DFT results

According to HSE06 on r²SCAN geometries, a Zn atom (bonded to 4 O; 3.60 Å from the defect) at an O vacancy (charge 0; the missing O was bonded to 4 Zn; nearest metals Zn at 1.2 Å, Zn at 1.5 Å, Zn at 2.6 Å, Zn at 3.0 Å and Zn at 3.0 Å) in a-InZnO (In:Zn = 1:3) (remark: such values missed their lab check; a learned potential made the glass; it may ionize in a larger cell; includes a lasting rearrangement of the glass) has a C_Q (e²qQ/h) of ⁶⁷Zn of 16.7 MHz.
According to DD-PBE0 on HSE06 geometries, Ag on Si's site in 4H-SiC [P63mc] (4H polytype, charge 0, spin 3/2, on the hexagonal site of Si, about C3v symmetry, nucleus: Si with 4 C at 1.84 to 1.89 Å, 3.11 Å from the atom with the most spin, mean of 6 alike) (remark: the isotropic part lacks core polarization) has a ²⁹Si isotropic hf coupling (Axx + Ayy + Azz)/3 of 5.13 MHz and a ²⁹Si anisotropic HFCC A_aniso (A∥ = A_iso + 2A_aniso) of -0.29 MHz.
At the HSE06 on r²SCAN geometries level, an In atom (bonded to 5 O; 3.13 Å from the defect) at interstitial H (charge -1; as H on metal; nearest metals Ga at 1.6 Å, Ga at 1.9 Å, Zn at 3.1 Å, In at 3.1 Å and Ga at 3.4 Å) in In-Ga-Zn oxide (amorphous, 2:1:2 metal atomic ratio) (remark: such values missed their lab check, which had only other elements; a learned potential made the glass; usually not the lowest form at this charge; includes a lasting rearrangement of the glass) shows a ¹¹⁵In quadrupolar coupling constant C_Q of 175 MHz.
At the DD-r²SCAN level, the Zr-F pair (Zr_{Al}–F_{O}) in α-alumina (most stable configuration of each charge state) (remark: the supercell may bias an open shell's anisotropy; not checked against measurements) shows a linear strain dependence of the formation energy under in-plane biaxial tension on (001), defect charge +1, Fermi level pinned at the valence band edge of -287 meV/%, a lowest slope of formation energy vs. tensile strain among defect orientations, uniaxial stress along [100], charge +1, Fermi level at the valence band maximum of -128 meV/% and an upper limit over orientations of the formation energy vs. tensile strain slope, uniaxial stress along [100], charge +1, Fermi energy at the valence band edge of -72 meV/%.
At the r²SCAN level, bulk GaSb (F-43m) in which 3.12% of the gallium sites are occupied by mercury (impurity density 5.5×10²⁰ cm⁻³) (ordered neutral dopants, r2SCAN+rVV10 lattice parameters of the pristine host, spin-orbit coupling neglected) (remark: the same calculation in HSE06 missed its lab check) shows a calculated doped-minus-undoped band gap difference using the host-like band edges of -0.065 eV.
At the RPBE on r²SCAN geometries level, diffusion of interstitial Rh in orthorhombic molybdenum mononitride [Pnma] (b < c < a) (remark: not checked against measurements; the perfect host can distort, which makes this less sure) shows an Em along [010] of 1.78 eV, an activation energy for migration in three dimensions of 2.08 eV and a solution energy at the highest saddle point, relative to bulk Rh of 8.71 eV.
At the TASK on r²SCAN geometries level, bulk CdTe (F-43m) in which 3.12% of the cadmium sites are occupied by copper (impurity density 4.5×10²⁰ cm⁻³) (ordered neutral dopants, r2SCAN+rVV10 lattice parameters of the pristine host, spin-orbit coupling neglected) (remark: not checked against measurements) shows a mean energy of the minority-spin Cu d level in the valence band (above the valence band edge) of -0.18 eV, a bottom of the minority-spin Cu d level in the valence band (above the valence band edge) of -0.50 eV, a top of the minority-spin Cu d level in the valence band (above the valence band edge) of -0.09 eV, a filling of the minority-spin Cu d level in the valence band of 88 % and a share on Cu of the minority-spin Cu d level in the valence band of 35 %.
According to r²SCAN ΔSCF on r²SCAN+rVV10 geometries, an O atom (in C5CrO5; bonded to C; O-C 1.14 Å; one of 2 alike) of the adsorbed product of the step Cr(CO)6 → Cr(CO)5* + CO on hydroxylated monoclinic HfO2(-111), with 2.3 terminal OH and 2.3 bridging OH per nm² (coverage 0.76 per nm²) (remark: its lab check passed, but had no case like this; the product may have lower forms) has an O 1s BE shift from the substrate line (initial-state part only) of 2.83 eV.
At the HSE06 level, a Fe atom occupying a Si lattice site (Fe_{Si}) in zinc-blende SiGe [F-43m] (an ordered alloy, charge -1, spin 5/2, about Td symmetry, nucleus: Si with 4 Ge at 2.39 to 2.40 Å, 3.93 Å from the atom with the most spin, mean of 12 alike) (remark: the ground state is unsure; the isotropic part lacks core polarization) shows a smallest-magnitude principal value of the ²⁹Si hyperfine tensor of -3.41 MHz, an intermediate-magnitude principal value of the ²⁹Si hyperfine tensor of -3.42 MHz and a largest-magnitude principal value of the ²⁹Si hyperfine tensor of -5.56 MHz.
At the HISS level, substitutional carbon (C_O) with additional hydrogen near the a-SiO2/a-InGaZnO4 heterointerface (depth in a-InGaZnO4 = 1.7 Å, relative to interface 1) (remark: one site in one model; a metastable level in HSE06; the passivant doesn't stay bonded at the defect; includes a wider rearrangement of the stack; an unsure charge correction; the same calculation in HSE06 missed its lab check) shows a +4/+3 trap level above the valence band edge of amorphous InGaZnO4 of 2.11 eV.
According to r²SCAN+rVV10, HfO2:Ce (Pca2₁, Ce on 6.25% of cation sites) (uniform switching with polar-spacer interchange, (001) film, ε_biax = +3%, one quasirandom Hf30Ce2O64 cell) (remark: not checked against measurements; the path passes a structure below both polar states) has a switching barrier Eb of 7.2 meV per formula unit.
At the r²SCAN on HSE06 geometries level, H at an interstitial site (H_{i}) in zinc-blende indium phosphide [F-43m] (charge 0, spin 1/2, about C3v symmetry, nucleus: In with 3 P at 2.58 Å, with the most spin) (remark: this charge is never the stable one; the isotropic part lacks core polarization; in a test radical the isotropic part was over 25% off the all-electron value) shows a ¹¹⁵In isotropic hyperfine constant of 3518 MHz and a ¹¹⁵In dipolar hyperfine coupling T (A∥ = A_iso + 2T) of 109 MHz.
According to PBEsol on r²SCAN geometries, an Si atom occupying an Ta site in amorphous Ta50Si20N30 (average over sites) (remark: not checked against measurements; a learned potential made the glass; some hops end in hardly any well; sites were chosen for an easy hop of the host's atom) has an activation barrier for a jump into an adjacent vacant Ta site of 0.98 eV.
According to rev-vdW-DF2, the band of the C-H stretch of CH2 bonded to C and N (the higher in wavenumber of 2 such; one mode per cell) at the reacting site after the step Hf(NEtMe)4 → Hf(NEtMe)3* + NEtMe* on unpassivated Ge(100) reconstructed into asymmetric dimers with p(2×2) periodicity (1.3 nm² surface cell) (remark: the product may have lower forms) has a ν̃_harm of 2927 cm⁻¹.
At the HSE06 on r²SCAN geometries level, a hydroxyl's O at interstitial H (charge -1; with two electrons trapped on metals) in amorphous In-Zn oxide (In:Zn = 1:5) (remark: such values missed their lab check; a learned potential made the glass; most sites may ionize in a larger cell; some sites include a lasting rearrangement of the glass; most sites are probably less stable than at charge +1) shows a site-averaged magnitude of C_Q for ¹⁷O (24 sites) of 4.98 MHz, a lower end of the range of ¹⁷O C_Q magnitudes across 24 sites of 3.13 MHz, a ¹⁷O NMR quadrupolar coupling magnitude abs(C_Q), highest of 24 sites of 7.04 MHz, a standard deviation (1σ) of the magnitude of the ¹⁷O quadrupolar coupling constant C_Q over 24 sites of 1.11 MHz, a mean magnitude of the ¹⁷O quadrupolar coupling constant C_Q over the 8 sites coordinated by 1 In and 2 Zn of 4.44 MHz and a mean magnitude of the nuclear quadrupole coupling constant C_Q of ¹⁷O over the 3 sites bonded to 2 Zn of 5.48 MHz.
At the DD-RSH-CAM level, a Cd atom occupying a Dy lattice site (Cd_{Dy}) in C-type dysprosium oxide (site 8a, first coordination shell 6 × O, average site–O distance 2.28 Å) (remark: this charge state isn't settled) shows a d_min(Cd–O), q = +1 of 2.19 Å, an off-center displacement of Cd (charge state +1) of 0.31 Å, a d_min(Cd–O), q = -1 of 2.32 Å, an off-center displacement of Cd (charge state -1) of 0.01 Å, a d_min(Cd–O), q = -3 of 2.63 Å and an off-center displacement of Cd (charge state -3) of 0.77 Å.